{"formula": "Ti-Nb-Ga compound TiNb3Ga2", "case": "slab model of the (010) surface, approximately 13 Å thick, indexed in the ordered unit cell, with Zn on the outermost Ga sites", "xc": "BEEF-vdW", "work function Φ [eV]": 4.03}